Computed values

1. Zr₂WS₂Se₄ [P3m1]: r2SCAN+rVV10 density 6.014 g/cm³, ⟨dNN⟩ 2.586 Å, lattice parameter a 3.619 Å, c 18.17 Å, mean distance between the tungsten site and the 6 closest atoms 2.536 Å
2. Ta2GaCl6 [C2/m], -1.5% biaxial strain in the (001) plane: DFT-LDA DOS near EF (about ±0.2 eV) 0.181 states/eV per atom
3. AgCNSe [Pnnm], -1.2% biaxial strain in the (010) plane: HSE06 hybrid DFT calculated E_gap 3.12 eV
4. Zr₃CrAl₂C₂ [P3m1]: SevenNet-0 (machine-learned potential) E_f -0.52 eV/atom
5. Ba2PBr [R-3m]: SevenNet-l3i5 (machine-learned potential) wavenumber of the lowest-lying optical phonon at the Brillouin zone centre (negative if imaginary) 58.02 1/cm
6. L12 NiPt₃ [Pm3̄m]: DFT (PBEsol) (remark: doubtful) average band velocity magnitude at EF 2.945 10⁵ m/s
7. PtNb₂S₆ [P1̄], P-1 order: rev-vdW-DF2 (remark: doubtful: the cell's symmetry or starting geometry may have kept it from a lower structure) E_f -0.89 eV/atom
8. tellurite (TeO₂), -1.5% biaxial strain in the (001) plane: MACE-MPA-0+D3(BJ) (machine-learned potential) strain energy 2.050 meV atom⁻¹, average of the two in-plane principal stresses (tension taken as positive) -1.401 GPa
9. Li₂YScTe₄ [P1̄]: EV93 electron band mass 0.38 m0
10. Ti5In11 [P4mm]: OFR2 mean atomic volume 20.1 Å³/atom
11. YZnIn [P-62m]: DFT (PBEsol) DOS near EF (about ±0.2 eV) 0.167 states/eV per atom, energy relative to the C2/m phase 33.71 meV atom⁻¹
12. chalcopyrite CdGeAs₂, at 0.5 GPa: MACE-MPA-0 (machine-learned potential) mean atomic volume 26.1 Å³/atom
13. Co₆Zn₂CdSi₃ [Cmmm]: EV93 DOS near EF (about ±0.4 eV) 0.573 states/eV per atom
14. MgZn4SSe4 [R3m]: MACE-MPA-0 (machine-learned potential) wavenumber of the lowest-lying optical phonon at the Brillouin zone centre (negative if imaginary) 34.58 1/cm
15. C₁₀H₈N₂S₂ [P2₁/c], at 1.5 GPa: r2SCAN+rVV10 (remark: doubtful) directionally averaged hole effective mass (harmonic mean) 1.100 m0
16. SrLi2Pt [Cmcm]: PET-OMat-S (machine-learned potential) mean atomic volume 22.9 Å³/atom
17. Zr₈OsRu [P1̄], +1.6% uniaxial strain along [001], other dimensions held: DFT (PBEsol) DOS near EF (about ±0.2 eV) 1.124 states/eV per atom, strain energy 3.496 meV atom⁻¹, σ (uniaxial, tension positive) 3.265 GPa
18. InTlH6 [Fm-3m]: HSE06 hybrid DFT (remark: doubtful: it includes the strain energy of another functional's geometry) E_f 0.49 eV/atom
19. Mo₃PtB₄ [Pmmm], +1.5% uniaxial strain along [100]: OFR2 DOS near EF (about ±0.2 eV) 0.473 states/eV per atom, strain energy 1.901 meV atom⁻¹, σ (uniaxial, tension positive) 4.126 GPa
20. Zr₂HfCu₃ [P4/mmm]: HSEsol calculated E_gap 0.00 eV
21. Sn₃Mn₃Se₂Te₄ [P3m1]: HSE06 hybrid DFT (remark: doubtful: it includes the strain energy of another functional's geometry) E_f -0.37 eV/atom
22. Mn₃Sn [Fm3̄m], -4.5% uniaxial strain along [001], other dimensions held: rVV10 (remark: not the ground state; doubtful) magnetization M 0.25 Bohr magnetons per atom
23. CsNa₂P [Fm3̄m]: PBEsol+D3 calculated Eg^dir 1.025 eV
24. PtCu₆Al₇ [P2/m]: DFT-LDA DOS near EF (about ±0.4 eV) 0.280 states/eV per atom